Simulation summary

* yttrium ruthenium antimonide (Y6RuSb2) (space group P-62m, No. 189), neutral ruthenium self-interstitial, 27-atom cell: vdW-DF density of states within about 0.4 eV of the Fermi energy 0.875 states/eV per atom
* Zr4Ta2NiGe2 (space group Amm2): OFR2 density of states within about 0.4 eV of the Fermi energy 0.729 states/eV per atom
* BaSi (barium monosilicide) (space group Pnma, No. 62): r2SCAN+SOC density of states within about 0.4 eV of the Fermi energy 0.352 states/eV per atom
* Ni3InSn2 (space group P6/mmm), Mg substituting for In, 1 in 6: optB86b-vdW density of states within about 0.4 eV of the Fermi energy 0.434 states/eV per atom
* Pd-Cu-Al compound PdCuAl2 (space group P4/mmm, No. 123): r2SCAN+SOC density of states within about 0.4 eV of the Fermi energy 0.196 states/eV per atom
* InBi (indium monobismuthide) (space group P4/nmm, No. 129), indium-site rhenium, 12.5% Re: DFT (PBEsol) density of states within about 0.4 eV of the Fermi energy 0.646 states/eV per atom
* InAu2Sb (space group Pm), Cd substituting for In, 1 in 8: DFT (r2SCAN) density of states within about 0.4 eV of the Fermi energy 0.384 states/eV per atom
* tantalum niobium rhenium sulfide (TaNb2ReS8) (space group Imm2, No. 44), sulfur-site arsenic (site 3 of 4), 1 in 16: BEEF-vdW density of states within about 0.4 eV of the Fermi energy 0.436 states/eV per atom
* Y8Bi3SbTe4 (space group R-3m): optB88-vdW density of states within about 0.4 eV of the Fermi energy 0.443 states/eV per atom
* Cu2CoTi3S8 (space group R-3m): optPBE-vdW density of states within about 0.4 eV of the Fermi energy 0.470 states/eV per atom, spin polarization P close to the Fermi level 15.74 %, largest local spin magnetic moment μ_spin 0.357 Bohr magnetons
* La-Zn-Ga compound LaZnGa3 (space group I4mm, No. 107), gallium-site lithium (5-fold site), 1 in 15: DFT (PBEsol) density of states within about 0.4 eV of the Fermi energy 0.298 states/eV per atom
* calcium indium antimonide (Ca4InSb) (space group P4/mmm, No. 123): sX-LDA density of states within about 0.4 eV of the Fermi energy 0.334 states/eV per atom
* Sc8As3SeS4 (space group R-3m), I substituting for S (site 1 of 2), 1 in 8: hybrid DFT (HSE06) density of states within about 0.4 eV of the Fermi energy 0.371 states/eV per atom
* Ca2HfTaN4 (space group P2/m), neutral Ca vacancy (site 2 of 2), 32-atom cell: DFT (PBEsol) density of states within about 0.4 eV of the Fermi energy 0.140 states/eV per atom
* hafnium cobalt silicide (HfCoSi) (space group Pnma, No. 62): DFT (r2SCAN) density of states within about 0.4 eV of the Fermi energy 0.639 states/eV per atom
* In2AlAsSb2 (space group F222, No. 22): mBEEF density of states within about 0.4 eV of the Fermi energy 0.393 states/eV per atom